First-principles data

Fe$_3$VSe$_4$ in P$\bar{4}$, calculated at 300 K | r2SCAN meta-GGA | third- to second-order force ratio F$_3$/F$_2$ in percent at classical thermal displacements: 20 | 4ph percentage of the scattering rate of heat-carrying modes: 17 | 100 × κ$_C$/(κ$_P$ + κ$_C$): 1